{"compound": "Cu2 Ge1 Hg1 S2 Se2 (110)", "space_group": "Fmm2", "system": "film 11.2 angstroms in thickness", "method": "HSE12", "calculated energy band gap [eV]": 0.27}
{"compound": "palladium telluride Pd4Te", "space_group": "P-42_1c", "system": "(001) face, film 5.7 angstroms in thickness", "method": "HSE06", "calculated energy band gap [eV]": 0.00}
{"compound": "lanthanum cobalt carbide LaCoC", "space_group": "P2_1/c", "system": "(010) face, film 6.2 angstroms in thickness", "method": "HSE06", "calculated energy band gap [eV]": 0.37}
{"compound": "CaPd4In2", "system": "(100) film, about 12 Å thick (on the ordered crystal's own axes), with Sr for the outermost Ca", "method": "HSE06", "calculated energy band gap [eV]": 0.00}
{"compound": "lanthanum gold silicide La3Au2Si4", "space_group": "C2/m", "method": "HSE12", "calculated energy band gap [eV]": 0.00}
{"compound": "barium hafnium selenide Ba2HfSe4", "space_group": "P2_1/m", "method": "GW (G0W0 from PBE)", "calculated energy band gap [eV]": 3.26}
{"compound": "LaBi3", "system": "(100) film, about 9 Å thick ({110} on the underlying tetragonal axes), with Pb for the outermost Bi", "method": "HSE06", "calculated energy band gap [eV]": 0.00}
{"compound": "At", "space_group": "Cmce", "system": "atomically thin sheet, layer count 3", "method": "MGGAC", "calculated energy band gap [eV]": 1.44}
{"compound": "yttrium nickel germanide YNiGe2", "space_group": "Cmcm", "system": "(100) face, film 4.0 angstroms in thickness", "method": "r2SCAN", "calculated energy band gap [eV]": 0.00}
{"compound": "intermetallic Pd3Au4Cu (010)", "space_group": "C2/m", "system": "film 8.0 angstroms in thickness", "method": "HISS", "calculated energy band gap [eV]": 0.00}
{"compound": "Ga4NP2Sb", "space_group": "P3m1", "system": "(11-20) surface, 3.8 Å film", "method": "HSE06", "calculated energy band gap [eV]": 2.56}
{"compound": "CaRuNiGa2", "space_group": "I-4m2", "system": "(100) surface, 6.2 Å film", "method": "HSE06", "calculated energy band gap [eV]": 0.00}